Q: What does DFT-HSE06 give for nitrogen incorporated in place of oxygen in an amorphous oxide of In, Ga and Zn in the atomic ratio 3:2:1 (at an O site originally bonded to Ga at 1.98 Å, Ga at 2.11 Å, In at 2.12 Å, In at 2.19 Å) (remark: a learned potential made the glass; not checked against measurements, and a related check on crystals missed; one site in one model)?
A: The trap level E$_{t}$ − E$_{v}$ (+/-) is 1.33 eV.